trirutile MgBi2O6, +3% uniaxial strain along [001] | PET-OMat-S+D3(BJ) (machine-learned potential) | lowest optical phonon at the zone centre (negative if imaginary) 26.39 cm⁻¹
Sc2PdAu [P4/mmm] | PBEsol | resistivity at 300 K 24.5 μΩ cm
NaNbS3 [R-3] | SevenNet-0+D3(BJ) (machine-learned potential) | elastic constant C44 7.91 GPa | Poisson's ratio (Hill average) 0.380 | longitudinal speed of sound in a polycrystal 3.921 km/s | transverse speed of sound in a polycrystal 1.725 km/s | elastic Debye temperature 206.8 K
Nb5Cr [Cmmm] | PBEsol | density of states within about 0.2 eV of the Fermi level 1.256 states/eV per atom